DFT results

When the (100) surface of In4PAs2Sb (I-42m) (15.4 Å film) is calculated with MS-B86bl (remark: doubtful: it includes the strain energy of another functional's geometry), the surface energy σ is 0.8 J/m^2. We ran HSE06 on the strontium metatantalate (10-11) surface (P-31m, #162) (10.4-Å-thick slab) and found that its surface energy σ is 0.7 J/m^2. We ran MACE-MPA-0 (machine-learned potential) on the (110) surface of Sr2Pd3 (Cmce) (7.2 Å film) and found that its surface energy σ is 0.9 J/m^2. We ran HSE06 on the cesium nonachlorodibismuthate (0001) surface (P321, #150) (9.4-Å-thick slab) (remark: doubtful: it includes the strain energy of another functional's geometry) and found that its surface energy σ is 0.0 J/m^2. When the (100) surface of W2IrRh (I4/mmm) (7.7 Å film) is calculated with PET-OMat-S (machine-learned potential), the surface energy σ is 3.1 J/m^2. When the KSrBi (10-10) surface (P6_3/mmc, #194) (15.3-Å-thick slab) is calculated with PBEsol, the surface energy σ is 0.8 J/m^2. When the Sc3MoN4 (110) surface (P2/c, #13) (7.9-Å-thick slab) is calculated with HSE06 (remark: doubtful: it includes the strain energy of another functional's geometry), the surface energy σ is 2.1 J/m^2. When the Sc3Pd2Ni (10-10) surface (P-3m1, #164) (7.9-Å-thick slab) is calculated with HSE06 (remark: doubtful: it includes the strain energy of another functional's geometry), the surface energy σ is 1.5 J/m^2. When the (101) surface of Ti4CuBi2 (I4/mcm) (8.7 Å film) is calculated with LDA (remark: doubtful: it includes the strain energy of another functional's geometry), the surface energy σ is 1.6 J/m^2. We ran PBEsol+D3(BJ) on the K2LiInAs2 (110) surface (Cmce, #64) (9.9-Å-thick slab) (remark: doubtful: it includes the strain energy of another functional's geometry) and found that its surface energy σ is 0.8 J/m^2. We ran r²SCAN on the (010) surface of CsRbTlBi (Imm2) (12.5 Å film) and found that its surface energy σ is 0.2 J/m^2. When the MgTiAuAg (110) surface (F-43m, #216) (6.8-Å-thick slab) is calculated with r²SCAN, the surface energy σ is 1.3 J/m^2. We ran PET-OMat-S (machine-learned potential) on the IrNi5 (010) surface (Cm, #8) (7.6-Å-thick slab) and found that its surface energy σ is 2.4 J/m^2. When the (11-20) surface of Co4Cu3 (R-3m) (6.2 Å film) is calculated with r²SCAN, the surface energy σ is 2.2 J/m^2. When the Pd3Se (100) surface (Cmcm, #63) (11.5-Å-thick slab) is calculated with PBEsol, the surface energy σ is 1.6 J/m^2. When the famatinite-type In0.25Ga0.75N (100) surface (6.9-Å-thick slab) is calculated with r2SCAN+rVV10 (remark: doubtful: it includes the strain energy of another functional's geometry), the surface energy σ is 2.8 J/m^2.